MnGa2S4 (C2/c): calculated and measured properties

Néel temperature. Calculations give 32 K with r²SCAN. Experiment gives 23.5 K (alpha, monoclinic).